compound & symmetry & system & theory & remark & result \\
\hline
aqueous equilibrium [Ru(H2O)6]³⁺ + C6H5O7³⁻ ⇌ [Ru(C6H5O7)(H2O)3] + 3 H2O & - & ligand, in any protonation state: citrate & ωB97M-V/SMD//B3LYP-D4 with 12 explicit outer waters & this method missed its lab check; the method's mean absolute error on like measurements is 1.8 log units & base-10 logarithm of the binding constant K at 25 °C 20.2; standard Gibbs free energy of reaction at 25 °C -115.3 kJ/mol \\
clean copper (111) surface & - & reaction C6H4N3* + H2O → benzotriazole + OH* at a full inhibitor layer of benzotriazole (bound by benzotriazole → C6H4N3* + ½ H2; 4.7 per nm²), in-plane cell area 1.48 nm² & r²SCAN+rVV10 & this method missed its lab check on layers' densities and losses & E_TS relative to the separated reactants -0.43 eV; energy of the adsorbed products relative to the separated reactants -0.49 eV \\
BP & F-43m & (111) ISF, spacing between periodic images d = 45 Å & TASK on r²SCAN geometries & not checked against measurements; a shift away from the gap comes only from the repetition & calculated BGN 0.021 eV; valence band edge shift with respect to the perfect crystal 0.064 eV; conduction band offset relative to the perfect crystal (positive upward) 0.043 eV \\
reduced-density amorphous InGaZnO4 (ρ = 5.53 g cm⁻³) & - & O atom (neighbours Ga at 1.83 Å (which has 4 O), In at 2.10 Å (3 O), In at 2.23 Å (6 O); 4.22 Å from the defect) at an O vacancy holding one H (charge 0; as H on metal; the missing O was bonded to 2 In and 1 Zn; nearest metals Zn at 1.9 Å, In at 2.2 Å, In at 2.2 Å, In at 3.2 Å and Zn at 3.2 Å) & DFT (r2SCAN) & a learned potential made the glass; it may ionize in a larger cell; this form is never the stable one in HSE06 & integrated s spin density within the atom's PAW sphere 0.009 electrons; on-site p spin magnetisation within the PAW radius 0.057 electrons \\